compound  space group  system  method  quasiparticle renormalization factor Z at E$_F$ from G₀W₀ on top of r²SCAN  reduction in band dispersion at E$_F$ by G₀W₀ corrections to r²SCAN [%]  width of the occupied bands in r²SCAN-based single-shot GW [eV]
Ge$_3$Zr$_5$  P6$_3$/mcm  start: r²SCAN  G0W0 from r2SCAN  0.71  2  4.88